Computed values

At the r2SCAN level, MgBi$_2$O (Pmna) shows a net magnetization of 0.00 μB/atom.
At the r2SCAN level, AgAuSb$_2$Te$_4$ (C2/c) shows a net magnetization of 0.00 μB/atom.
According to r²SCAN+rVV10, PbHfS$_3$ (Cmcm) has an E$_f$ of -1.35 eV/atom.
At the r2SCAN level, Cs$_4$Mg$_3$Br$_4$Cl$_6$ (I4/mmm) shows a lattice thermal conductivity along the most conductive direction at room temperature (BTE, r2SCAN) of 1.45 W m⁻¹ K⁻¹.
At the r2SCAN level, rock-salt GaN shows a bulk modulus B$_0$ of 244 GPa. When it is measured, the bulk modulus is 208 GPa (NaCl type, bulk material, high-pressure phase, high-pressure X-ray diffraction).
At the r2SCAN level, Ca$_2$BiVO$_6$ (Cmc2$_1$) shows a lattice thermal conductivity along the most conductive direction at room temperature (BTE, r2SCAN) of 2.45 W m⁻¹ K⁻¹.
According to r²SCAN+rVV10, GeSi$_5$ (Pmma) has a lattice thermal conductivity along the most conductive direction at room temperature (BTE, r2SCAN) of 69.94 W m⁻¹ K⁻¹.
According to r2SCAN, Bi2WO6 (C2/c) has a density of 8.68 g/cm3 and an E$_{coh}$ of 5.07 eV/atom. In experiments on Bi2WO6 (Pca21), the density is 9.5 g/cm³.
According to vdW-DF-cx, Na$_5$Ca$_2$LaN$_2$ (Cm) has an atomic volume of 28.9 Å³ per atom.
At the r2SCAN level, NdRhSe$_3$ (Cmcm) shows an E$_f$ of -1.33 eV/atom.
At the r2SCAN level, LiGeB3 (Pa-3) shows a density of 3.24 g/cm3, an energy relative to competing phases of 103 meV per atom and an E$_{coh}$ of 4.92 eV/atom.
According to r2SCAN, Li$_3$Pt$_2$In$_3$ (P$\bar{4}$m2) has a transport spin polarization (negative if minority spins dominate) of 0.00 %, a lowest plasma frequency ω$_p$ along any direction of 5.84 eV, a largest principal plasma frequency of 6.77 eV, a resistivity–mean free path product of 11.8 10⁻¹⁶ Ω m², a resistivity times electron mean free path along the axis where the product is smallest of 10.8 10⁻¹⁶ Ω m² and a resistivity times electron mean free path along the axis where the product is largest of 14.4 10⁻¹⁶ Ω m².
At the r2SCAN level, Ca5Bi2O5 (P4/mmm) shows a reflectance contrast between polarisations at 633 nm of 58 points.
According to PBEsol, MoTc$_2$Si (P4/mmm) has a density of 9.67 g/cm3, an energy relative to competing phases of 101 meV per atom and a DOS at the Fermi level of 0.47 per eV per atom.
According to r²SCAN+U, a (001) slab of Tl$_2$Ni$_2$O$_7$ (C2) (no spin) (remark: may be polar) has a surface formation energy of 1.34 J/m2.
At the r2SCAN level, Ta$_4$WSi$_3$ (I4/mcm) shows a shear modulus of 134 GPa and a Young's modulus of elasticity of 339 GPa.